Computed values

[PET-OMAD-S (machine-learned potential)] BeMgSi2As4 (I-42m): E_form = -0.2 eV/atom
[MS-PBEl] NaAgO2 (C2/m): E_form = -0.7 eV/atom